{"formula": "WCl5 on a fluorinated monoclinic HfO2(001) slab with 7.6 F in bridging sites per nm²", "case": "0.95 intact molecules per nm²", "xc": "r2SCAN+rVV10", "remark": "one of several forms of this termination; the surface is metastable, as it has a lower form", "surface deformation energy [eV]": 2.05, "distortion energy of the adsorbate, E_dist,ads [eV]": 2.24, "interaction energy between the distorted adsorbate and distorted surface [eV]": -6.14, "non-local dispersion part of the adsorption energy [eV]": -0.66, "zero-point energy change upon adsorption (ΔZPE) [eV]": 0.04, "top harmonic vibrational wavenumber of the adsorbate [cm⁻¹]": 406}
{"formula": "Ga(tBu)3 adsorbed on α-cristobalite SiO2(101) with 4.9 single silanols per nm²", "case": "0.61 intact molecules per nm²", "xc": "r2SCAN+rVV10", "surface deformation energy [eV]": 0.13, "distortion energy of the adsorbate, E_dist,ads [eV]": 0.11, "interaction energy between the distorted adsorbate and distorted surface [eV]": -1.41, "non-local dispersion part of the adsorption energy [eV]": -0.61}
{"formula": "Mo(NMe2)4 adsorbed on Si(100)-(2×1), with one H on each dimer atom", "case": "0.85 intact molecules per nm²", "xc": "r2SCAN+rVV10", "remark": "the gap nearly closes, so it's sensitive to the cell and method", "surface deformation energy [eV]": 0.01, "distortion energy of the adsorbate, E_dist,ads [eV]": 0.03, "interaction energy between the distorted adsorbate and distorted surface [eV]": -0.72, "non-local dispersion part of the adsorption energy [eV]": -0.56}
{"formula": "octafluorocyclobutane adsorbed on Ru(0001), with a quarter layer of O in hcp hollows (2×2)", "case": "coverage 0.99 per nm², intact", "xc": "r2SCAN+rVV10", "surface deformation energy [eV]": 0.01, "distortion energy of the adsorbate, E_dist,ads [eV]": 0.01, "interaction energy between the distorted adsorbate and distorted surface [eV]": -0.55, "non-local dispersion part of the adsorption energy [eV]": -0.40}
{"formula": "C2H4 adsorbed at the bare (110) facet of InP", "case": "0.68 intact molecules per nm²", "xc": "r2SCAN+rVV10", "surface deformation energy [eV]": 0.06, "distortion energy of the adsorbate, E_dist,ads [eV]": 0.01, "interaction energy between the distorted adsorbate and distorted surface [eV]": -0.67, "non-local dispersion part of the adsorption energy [eV]": -0.18, "zero-point energy change upon adsorption (ΔZPE) [eV]": 0.05, "top harmonic vibrational wavenumber of the adsorbate [cm⁻¹]": 3205}
{"formula": "AlMe2Cl adsorbed on chlorinated α-Al2O3(0001), with 5.1 terminal Cl and 5.1 bridging OH per nm²", "case": "0.73 intact molecules per nm²", "xc": "r2SCAN+rVV10", "surface deformation energy [eV]": 1.36, "distortion energy of the adsorbate, E_dist,ads [eV]": 0.57, "interaction energy between the distorted adsorbate and distorted surface [eV]": -2.73, "non-local dispersion part of the adsorption energy [eV]": -0.37}
{"formula": "Si2H6 adsorbed on fluorinated monoclinic ZrO2(-111), with 18.0 F per nm²", "case": "coverage 0.75 per nm², intact", "xc": "r2SCAN+rVV10", "remark": "the surface is metastable, as it has a lower form", "surface deformation energy [eV]": 0.12, "distortion energy of the adsorbate, E_dist,ads [eV]": 0.04, "interaction energy between the distorted adsorbate and distorted surface [eV]": -0.58, "non-local dispersion part of the adsorption energy [eV]": -0.28}
{"formula": "SiMe3(OMe) adsorbed on bare α-MoO3(010)", "case": "0.77 intact molecules per nm²", "xc": "r2SCAN+rVV10", "remark": "at best metastable, as a reacted form is lower in r2SCAN+rVV10", "surface deformation energy [eV]": 0.03, "distortion energy of the adsorbate, E_dist,ads [eV]": 0.01, "interaction energy between the distorted adsorbate and distorted surface [eV]": -0.40, "non-local dispersion part of the adsorption energy [eV]": -0.30}
{"formula": "BF3 adsorbed on bare CoSi2(111), ending in a Si-Co-Si trilayer", "case": "coverage 0.91 per nm², intact", "xc": "r2SCAN+rVV10", "remark": "at best metastable, as a reacted form is lower in r2SCAN+rVV10", "surface deformation energy [eV]": 0.00, "distortion energy of the adsorbate, E_dist,ads [eV]": 0.01, "interaction energy between the distorted adsorbate and distorted surface [eV]": -0.26, "non-local dispersion part of the adsorption energy [eV]": -0.15, "zero-point energy change upon adsorption (ΔZPE) [eV]": 0.01, "top harmonic vibrational wavenumber of the adsorbate [cm⁻¹]": 1439}
{"formula": "BuNH2 adsorbed on amorphous Si3N4 with 4.3 NH2 and 4.3 NH per nm²", "case": "coverage 0.86 per nm², intact", "xc": "r2SCAN+rVV10", "remark": "one small patch, and a learned potential made the glass; the surface is metastable, as it has a lower form; a bond of the surface opens", "surface deformation energy [eV]": 2.12, "distortion energy of the adsorbate, E_dist,ads [eV]": 0.09, "interaction energy between the distorted adsorbate and distorted surface [eV]": -3.23, "non-local dispersion part of the adsorption energy [eV]": -0.30}
{"formula": "NH3 adsorbed on Cu(100), with half a layer of Cl in fourfold hollows (c(2×2))", "case": "0.99 intact molecules per nm²", "xc": "r2SCAN+rVV10", "surface deformation energy [eV]": 0.00, "distortion energy of the adsorbate, E_dist,ads [eV]": 0.00, "interaction energy between the distorted adsorbate and distorted surface [eV]": -0.17, "non-local dispersion part of the adsorption energy [eV]": -0.10, "zero-point energy change upon adsorption (ΔZPE) [eV]": 0.02, "top harmonic vibrational wavenumber of the adsorbate [cm⁻¹]": 3588}
{"formula": "O3 on hydroxylated β-Ga2O3(010) with 5.8 nm⁻² terminal and 5.8 nm⁻² bridging OH", "case": "0.73 intact molecules per nm²", "xc": "r2SCAN+rVV10", "surface deformation energy [eV]": 0.11, "distortion energy of the adsorbate, E_dist,ads [eV]": 0.03, "interaction energy between the distorted adsorbate and distorted surface [eV]": -0.71, "non-local dispersion part of the adsorption energy [eV]": -0.23, "zero-point energy change upon adsorption (ΔZPE) [eV]": 0.04, "top harmonic vibrational wavenumber of the adsorbate [cm⁻¹]": 1227}